compound	case	method	remark	non-dissociative adsorption energy (negative if bound) [eV]
methylated amorphous SiO2 with 2.8 Si-CH3/nm² and 1.4 OH/nm² (model of SiOCH)	bis(ethylcyclopentadienyl)ruthenium adsorbed on a full inhibitor layer of butyltrihydroxysilane (bound by Si(nBu)(OH)3 → SiC4H11O3* + H*; 2.8 per nm²), less one molecule per cell,, in-plane cell area 1.45 nm²	optB88-vdW//r²SCAN+rVV10	not checked against measurements; one patch of a glass that a learned potential made; the slab may have a lower form	-1.19